amorphous Al2O3 surface with 7.2 OH groups per nm² after Ru(tmm)(CO)3 reacts with O-H* to form O-Ru(CO)3(tmm·H)*, reaction Ru(CO)3(tmm·H)* + H2 → Ru(CO)2(tmm·H)(H2)* + CO, 1.11 nm² cell / r2SCAN+rVV10 (remark: not checked against measurements; a higher saddle may lie on the way; a lower path may exist; one patch of a glass that a learned potential made; the ligand could probably leave far faster unaided; the precursor's own reaction is doubtful; the saddle covers only part of the step; the saddle may be that of another motion; the slab has a lower form) / activation barrier (from the adsorbed state) 1.52 eV / transition-state energy (relative to the separated reactants) 1.40 eV
amorphous In-Ga-Zn oxide (In:Ga:Zn = 2:1:1), O atom (bonded to 3 In; 3.51 Å from the defect) at an O vacancy holding two H (charge +2; as one H on metal and a hydroxyl; the missing O was bonded to 3 In; nearest metals In at 1.9 Å, In at 2.1 Å, In at 2.3 Å, In at 3.1 Å and Ga at 3.3 Å) / HSE06 on r2SCAN geometries (remark: such values missed their lab check; a learned potential made the glass) / quadrupole coupling C_Q of ¹⁷O 3.28 MHz
gaseous ZnEt(SiMe3), name: ethyl(trimethylsilyl)zinc / binary-encounter-Bethe (BEB) theory on Hartree-Fock orbitals with an ωB97M-V threshold (remark: not checked against measurements) / peak total electron-impact ionization cross section 21.0 Å² / electron energy at the peak of the ionization cross section 71 eV
bare cubic TaN(100), distorted, surface Ta atom (bonded to 5 N, and to O of the adsorbate; 0.5 Å below the adsorbate-free surface's top heavy atom; one of 2 alike) beside reacted H2O2 (split into 2 × OH (on Ta)), coverage 0.65 per nm² / r2SCAN+rVV10 (remark: the thin slab distorts; the surface is metastable, as it has a lower form; other products may be lower) / shortest bond length Ta-N 2.20 Å / longest bond length Ta-N 2.32 Å / bond length Ta-O (to the adsorbate) 1.97 Å
the gas-phase dissociation Se(SH) → Se + SH / PBE0-D3(BJ)//ωB97X-D3(BJ) (remark: not checked against measurements) / bond dissociation energy at 0 K 2.83 eV
*CHCHCHCHCHC → *CHCHCCHCHC + *H over Ni(111) / r2SCAN+rVV10//rev-vdW-DF2 (remark: not checked against measurements) / reaction energy (each species adsorbed separately) 0.10 eV
Ti2N (space group P42/mnm), dissolved Al, rich limits set by the pure elements or spontaneous vacancies, ignoring other compounds / RPBE on r2SCAN geometries (remark: not checked against measurements) / equilibrium activation energy of diffusion as an interstitial, from its most stable site (Ti-rich) 2.75 eV / equilibrium activation energy of diffusion as an interstitial, from its most stable site (N-rich) 4.53 eV
Ru(0001) with 4.0 F per nm² on its terrace, etch step *RuO3 + *F → RuO3F(g) (the Ru is an adatom, and takes F from the terrace), 1.01 nm² cell / RPBE//r2SCAN+rVV10 (remark: not checked against measurements) / reaction energy (to the adsorbed product in its lowest form found) 0.59 eV
reactant complex of the gas-phase ligand exchange MoO2F2 + SiH3N(CH3)2 → MoO2(N(CH3)2)F + SiH3F, singlet / ωB97X-D3(BJ) / entropy at 298 K and 1 bar relative to the separated reactants -191.9 J/(mol K) / total Hirshfeld charge on the first reactant's atoms -0.23 e
substrate-free HfO2 film 6 cation layers thick, cut parallel to the (100) plane of the non-polar Pbcn crystal, indexed on a 4.9 × 5.7 × 5.2 Å cell, in-plane lattice relaxed, with areas as cut, bare / r2SCAN+rVV10 (remark: not checked against measurements) / effective coordination number in cation layer 1 (counted from the surface, mean of both faces) 4.6 / effective coordination number in cation layer 2 (counted from the surface, mean of both faces) 6.0 / effective coordination number in cation layer 3 (counted from the surface, mean of both faces) 5.9
bare NiAl(110) surface, W atom (bonded to 5 Cl, and to Ni of the surface) of intact adsorbed WCl5, coverage 1.08 per nm² / r2SCAN ΔSCF on r2SCAN+rVV10 geometries (remark: not checked against measurements; about the mean of a spin-split line; may include a change of magnetic state; less sure for a transition metal in a compound) / core-level W 4f7/2 binding-energy shift (relative to W bonded to 6 F in gaseous WF6, after adding the adsorbate-free surface's work function) -8.96 eV / final-state (screening) part of the W 4f7/2 shift (relative to W bonded to 6 F in gaseous WF6, after adding the adsorbate-free surface's work function) -4.44 eV
cleavage of the Si–Ge bond by aqueous OH⁻ in the SiH2(OH)-Ge(GeH3)3 cluster model of SiGe, 3 further explicit waters, etchant at 1 mol/L, an alternative to the lowest path found, direct path with no adduct / PBE0-D3(BJ)/SMD//B3LYP-D4 (remark: this method missed its lab check; ωB97M-V's barriers for Ge and SiGe are far above those from measured etch rates) / Gibbs energy barrier at 25 °C (largest rise from the reactants or any minimum reached first) 66.0 kJ/mol
the gas-phase ion-pair formation e⁻ + RuFCl → RuCl⁺ + F⁻ + e⁻ / CCSD(T)//ωB97X-D3(BJ) (remark: not checked against measurements) / thermochemical threshold energy at 0 K 9.77 eV
hydroxylated m-ZrO2(-111), bridging OH coverage 4.5 nm⁻², tricarbonyl(trimethylenemethane)ruthenium adsorbed on a full inhibitor layer of acetic acid (bound by AcOH + OH* → C2H3O2* + H2O; 4.5 per nm²), 1.33 nm² cell, gas at 10 Pa / transition-state theory on optB88-vdW//r2SCAN+rVV10 (remark: not checked against measurements; with estimated vibrations) / log10 of the equilibrium fractional coverage by the intact molecule, ignoring reactions (250 °C) -5.4
neutral H atom interacting with a neutral Mo atom in vacuum, lowest electronic state found, spin-unrestricted / scalar-relativistic r2SCAN / expectation value of S² (0.25 Å apart) 8.75 / expectation value of S² (0.3 Å apart) 8.75 / expectation value of S² (0.35 Å apart) 8.75 / expectation value of S² (0.4 Å apart) 8.75 / expectation value of S² (0.45 Å apart) 8.75 / expectation value of S² (0.5 Å apart) 8.75
4H-SiC (space group P63mc), V_Si–P_Si pair, 4H polytype, charge 0, spin 3/2, on the hexagonal site of Si and the quasi-cubic site of Si, about Cs symmetry, nucleus: Si with 4 C at 1.83 to 1.92 Å, 4.92 Å from the atom with the most spin, mean of 2 alike / DFT-HSE06 (remark: the isotropic part lacks core polarization) / principal ²⁹Si hyperfine value (smallest in size) 9.15 MHz / principal ²⁹Si hyperfine value (middle in size) 9.43 MHz / principal ²⁹Si hyperfine value (largest in size) 9.79 MHz
Ir(111), with a quarter layer of O in fcc hollows (2×2), C atom (bonded to H and 2 C, and to Ir of the surface) of intact adsorbed MgCp2, coverage 0.98 per nm² / RPBE ΔSCF on r2SCAN+rVV10 geometries (remark: not checked against measurements; partly dissociated, with a bond stretched by over 18%) / core-level C 1s binding-energy shift (relative to C bonded to H, 2 C and Mg in gaseous MgCp2, after adding the adsorbate-free surface's work function) -0.64 eV
inward diffusion of H at the Ru/Si-terminated CsCl-type RuSi(110) surface, 1.4 H atoms/nm², from its most stable site on the surface to that up to 2.15 Å deep, no tunneling / BEEF-vdW + harmonic transition-state theory on rescaled rev-vdW-DF2 geometries and vibrations (remark: not checked against measurements) / log10 of the rate constant in s⁻¹ (200 °C) 1.0 / log10 of the rate constant in s⁻¹ (300 °C) 3.2 / log10 of the rate constant in s⁻¹ (400 °C) 4.7
TaC (space group Fm-3m), Pt on C's site, rich limits set by the pure elements or spontaneous vacancies, ignoring other compounds / PBEsol on r2SCAN geometries (remark: not checked against measurements) / solution energy (Ta-rich, Pt from bulk Pt) 3.72 eV / solution energy (C-rich, Pt from bulk Pt) 4.15 eV
MeNH2 adsorbed on bare Mo(110), coverage 0.89 per nm², intact / r2SCAN+rVV10 / shortest bond from adsorbate N to surface Mo 2.29 Å / largest change in C-N bond length on adsorption 0.015 Å / largest change in N-H bond length on adsorption 0.006 Å / largest change in C-H bond length on adsorption -0.005 Å
amorphous In-Zn mixed oxide with a molar In-to-Zn ratio of 1:1, In atom (bonded to 6 O; 2.51 Å from the defect) at interstitial H (charge -1; as a hydroxyl; nearest metals Zn at 2.4 Å, Zn at 2.5 Å, In at 2.5 Å, In at 2.6 Å and In at 2.7 Å) / HSE06 on r2SCAN geometries (remark: such values missed their lab check, which had only other elements; a learned potential made the glass; it may ionize in a larger cell; metals trap two of the electrons, and in HSE06 such forms are almost never as stable as charge +1; includes a lasting rearrangement of the glass) / quadrupole coupling C_Q of ¹¹⁵In 214 MHz
formation of the Rh(OH)2⁺/O⁻ ion pair in electron collisions with free RhO(OH)2 molecules / r2SCAN-D4//ωB97X-D3(BJ) (remark: not checked against measurements; a ground state's spin is unsure) / thermochemical threshold energy at 0 K 11.98 eV
InGaZnO4 (space group P2/m), vacancy of In next to a vacancy of O, Ga and Zn ordered in rows, charge 0, spin 1/2, on the In site with 6 O at a mean 2.19 Å and the O site with 3 In and 1 Zn at a mean 2.12 Å, about Cs symmetry, nucleus: Zn with 5 O at 1.97 to 2.20 Å, 2.02 Å from the atom with the most spin / DD-PBE0 on HSE06 geometries (remark: the isotropic part lacks core polarization) / isotropic ⁶⁷Zn hyperfine coupling a -17.4 MHz / axial ⁶⁷Zn hyperfine coupling b (A∥ = a + 2b) 2.00 MHz
reaction Al(C2H5)3* + ScCp2Cl* → Al(C2H5)3Cl* + ScCp2* on Al/Sc-terminated Al3Sc(111) / optB88-vdW//rev-vdW-DF2 (remark: the same calculation in rev-vdW-DF2 missed its lab check) / activation barrier from the separately adsorbed reactants 0.73 eV